According to r²SCAN, the Na_Si defect in sinoite (Si2ON2) (remark: this charge state isn't settled) has a Bader charge of the Na atom in charge state -1 of 0.86 e.